First-principles data

Ba₁₂In₃O₄ (space group Im3̄); r2SCAN+rVV10; energy width of the hyperbolic regime 0.00 eV; C*_ab 1; L* 68.1; a* (+ red, − green) -1; CIELAB yellow-blue coordinate b* 0.0; plasma energy (minimum over polarisation directions) 1.71 eV
Fe₁₃Co₃ (space group P4/mmm); DFT (r2SCAN); energy width of the hyperbolic regime 0.00 eV; C*_ab 1; L* 77; a* (+ red, − green) 1; CIELAB yellow-blue coordinate b* 0.0; plasma energy (minimum over polarisation directions) 5.90 eV
Ru₃IrO₈ (space group Immm); DFT (r2SCAN); energy width of the hyperbolic regime 0.00 eV; C*_ab 27; L* 61; a* (+ red, − green) 22; CIELAB yellow-blue coordinate b* 16; plasma energy (minimum over polarisation directions) 2.43 eV
WMn₂B₄ (space group Immm); DFT (r2SCAN); energy width of the hyperbolic regime 0.00 eV; C*_ab 2; L* 78; a* (+ red, − green) 1; CIELAB yellow-blue coordinate b* 2; plasma energy (minimum over polarisation directions) 4.20 eV
La₃Ni₂Ga₃ (space group Cmcm); DFT (r2SCAN); energy width of the hyperbolic regime 0.00 eV; C*_ab 2; L* 80; a* (+ red, − green) -1; CIELAB yellow-blue coordinate b* 2; plasma energy (minimum over polarisation directions) 2.47 eV
Sr₃Pt₃Si (space group Pmmn); DFT (r2SCAN); energy width of the hyperbolic regime 0.00 eV; C*_ab 5; L* 74; a* (+ red, − green) 5; CIELAB yellow-blue coordinate b* -1; plasma energy (minimum over polarisation directions) 1.92 eV
Ti2V2C3 (space group C2/m); DFT (r2SCAN); energy width of the hyperbolic regime 0.00 eV; C*_ab 4; L* 74; a* (+ red, − green) 2; CIELAB yellow-blue coordinate b* 3.4; plasma energy (minimum over polarisation directions) 2.68 eV
ScPdGe (space group P6̄2m); r2SCAN+rVV10; energy width of the hyperbolic regime 0.00 eV; C*_ab 4; L* 73; a* (+ red, − green) 3; CIELAB yellow-blue coordinate b* 2; plasma energy (minimum over polarisation directions) 3.09 eV
Y3Te3S (space group I4132); DFT (r2SCAN); energy width of the hyperbolic regime 0.00 eV; C*_ab 4; L* 59; a* (+ red, − green) 4; CIELAB yellow-blue coordinate b* 1; plasma energy (minimum over polarisation directions) 2.40 eV
Sb₈S₃ (space group R3̄m); r2SCAN+D4; energy width of the hyperbolic regime 0.00 eV; C*_ab 2; L* 81; a* (+ red, − green) -2; CIELAB yellow-blue coordinate b* -1; total solar absorptance of a smooth, flat surface 47 %
TaFeGe (space group Pnma); DFT (r2SCAN); energy width of the hyperbolic regime 0.00 eV; C*_ab 2; L* 76; a* (+ red, − green) 1; CIELAB yellow-blue coordinate b* 2; plasma energy (minimum over polarisation directions) 2.18 eV
ZrTaSb (space group Pnma); DFT (r2SCAN); energy width of the hyperbolic regime 0.00 eV; C*_ab 4; L* 77; a* (+ red, − green) 1; CIELAB yellow-blue coordinate b* 4; plasma energy (minimum over polarisation directions) 2.67 eV
Ba₃GaO (space group Pm3̄m); r2SCAN+rVV10; energy width of the hyperbolic regime 0.00 eV; C*_ab 3; L* 68.1; a* (+ red, − green) 1; CIELAB yellow-blue coordinate b* 3; plasma energy (minimum over polarisation directions) 2.91 eV
Th₂Cu₂Sn (space group Cmmm); r2SCAN+rVV10; energy width of the hyperbolic regime 0.00 eV; C*_ab 2; L* 81.9; a* (+ red, − green) 1; CIELAB yellow-blue coordinate b* 1; plasma energy (minimum over polarisation directions) 3.26 eV
MnCo2Ga3 (space group P4/mmm); DFT (r2SCAN); energy width of the hyperbolic regime 0.00 eV; C*_ab 3; L* 74.2; a* (+ red, − green) 0.00; CIELAB yellow-blue coordinate b* 3; plasma energy (minimum over polarisation directions) 3.27 eV
Hg₂SnSiAs₄ (space group I4̄); DFT (r2SCAN); energy width of the hyperbolic regime 0.00 eV; C*_ab 5; L* 70; a* (+ red, − green) 5; CIELAB yellow-blue coordinate b* -2; total solar absorptance of a smooth, flat surface 57 %
CuZn₇ (space group Fm3̄m); DFT (r2SCAN); energy width of the hyperbolic regime 0.00 eV; C*_ab 3; L* 95; a* (+ red, − green) -1; CIELAB yellow-blue coordinate b* 2; plasma energy (minimum over polarisation directions) 9.63 eV
SrRh₆As₄ (space group P6̄m2); DFT (r2SCAN); energy width of the hyperbolic regime 0.00 eV; C*_ab 3; L* 77; a* (+ red, − green) -3; CIELAB yellow-blue coordinate b* 0.0; plasma energy (minimum over polarisation directions) 3.00 eV
SrZn5 (space group P6/mmm); DFT (r2SCAN); energy width of the hyperbolic regime 0.00 eV; C*_ab 4; L* 83.9; a* (+ red, − green) -3; CIELAB yellow-blue coordinate b* -3; plasma energy (minimum over polarisation directions) 5.66 eV
FeCo₄Ga (space group P3m1); DFT (r2SCAN); energy width of the hyperbolic regime 0.00 eV; C*_ab 8; L* 80.4; a* (+ red, − green) -6; CIELAB yellow-blue coordinate b* 5; plasma energy (minimum over polarisation directions) 5.77 eV
SnMoO₄ (space group I4₁md); DFT (r2SCAN); energy width of the hyperbolic regime 0.00 eV; C*_ab 10; L* 42; a* (+ red, − green) -3; CIELAB yellow-blue coordinate b* -9; total solar absorptance of a smooth, flat surface 81 %
TiCrAs (space group P6̄2m); DFT (r2SCAN); energy width of the hyperbolic regime 0.00 eV; C*_ab 2; L* 78.4; a* (+ red, − green) 1; CIELAB yellow-blue coordinate b* 1; plasma energy (minimum over polarisation directions) 1.64 eV
LiSr₃Al (space group Cmcm); r2SCAN+rVV10; energy width of the hyperbolic regime 0.00 eV; C*_ab 12; L* 73; a* (+ red, − green) 11; CIELAB yellow-blue coordinate b* 3; plasma energy (minimum over polarisation directions) 2.18 eV
Bi₅Fe₂O₁₂ (space group C2/m); DFT (r2SCAN); energy width of the hyperbolic regime 0.13 eV; C*_ab 14; L* 61; a* (+ red, − green) 1; CIELAB yellow-blue coordinate b* 14; total solar absorptance of a smooth, flat surface 73 %